{"formula": "Ti₂FeRh₅B₂", "sg": "P4/mbm", "case": "neutral boron on the iron site (BFe), 40-atom cell", "xc": "r²SCAN", "average outward movement of the atoms coordinating the defect site [Å]": -0.141, "largest displacement magnitude among host-lattice atoms [Å]": 0.162}
{"formula": "AgGaBr₂I₂", "sg": "P1", "case": "neutral gallium on the bromine site (GaBr) (site 1 of 2), 30-atom cell", "xc": "HSE06", "average outward movement of the atoms coordinating the defect site [Å]": -0.151, "largest displacement magnitude among host-lattice atoms [Å]": 0.884}
{"formula": "LiScTi₂O₆", "sg": "Pmc2₁", "case": "neutral oxygen vacancy (VO) (next to 1 Li and 2 Ti), 40-atom cell", "xc": "HSE06", "average outward movement of the atoms coordinating the defect site [Å]": 0.029, "largest displacement magnitude among host-lattice atoms [Å]": 0.084}
{"formula": "La₃Rh₂In₃", "sg": "P31m", "case": "neutral indium on the rhodium site (InRh), 24-atom cell", "xc": "r²SCAN", "average outward movement of the atoms coordinating the defect site [Å]": 0.129, "largest displacement magnitude among host-lattice atoms [Å]": 0.247}
{"formula": "Mg₂RhAl₄Ge₂", "sg": "C2/m", "case": "neutral germanium vacancy (VGe), 36-atom cell", "xc": "GGA-PBEsol", "average outward movement of the atoms coordinating the defect site [Å]": -0.089, "largest displacement magnitude among host-lattice atoms [Å]": 0.199}
{"formula": "CrRu₃", "sg": "Imm2", "case": "neutral chromium vacancy (VCr), 36-atom cell", "xc": "r²SCAN", "average outward movement of the atoms coordinating the defect site [Å]": -0.002, "largest displacement magnitude among host-lattice atoms [Å]": 0.036}
{"formula": "Mg₂PbSnS₄", "sg": "P2/m", "case": "neutral magnesium vacancy (VMg) (site 2 of 2), 32-atom cell", "xc": "HSE06", "average outward movement of the atoms coordinating the defect site [Å]": 0.250, "largest displacement magnitude among host-lattice atoms [Å]": 0.391}
{"formula": "In₇AlN₈", "sg": "P3m1", "case": "neutral nitrogen vacancy (VN) (site 1 of 8), 48-atom cell", "xc": "r²SCAN", "average outward movement of the atoms coordinating the defect site [Å]": -0.081, "largest displacement magnitude among host-lattice atoms [Å]": 0.098}
{"formula": "PtCuAl₄", "sg": "C2/m", "case": "neutral platinum on the aluminum site (PtAl) (next to 1 Cu and 3 Pt), 36-atom cell", "xc": "r²SCAN", "average outward movement of the atoms coordinating the defect site [Å]": 0.096, "largest displacement magnitude among host-lattice atoms [Å]": 0.162}
{"formula": "SnGeSi₁₄", "sg": "R3m", "case": "neutral silicon vacancy (VSi) (site 7 of 14), 48-atom cell", "xc": "r²SCAN", "average outward movement of the atoms coordinating the defect site [Å]": -0.252, "largest displacement magnitude among host-lattice atoms [Å]": 0.495}
{"formula": "Ag3Al4", "sg": "R3", "case": "neutral Ag-on-Al antisite (site 1 of 2), 28-atom cell", "xc": "r²SCAN", "average outward movement of the atoms coordinating the defect site [Å]": 0.017, "largest displacement magnitude among host-lattice atoms [Å]": 0.052}
{"formula": "In₄TeS₃", "sg": "Pm", "case": "neutral indium vacancy (VIn) (site 1 of 4), 32-atom cell", "xc": "r²SCAN", "average outward movement of the atoms coordinating the defect site [Å]": 0.092, "largest displacement magnitude among host-lattice atoms [Å]": 0.675}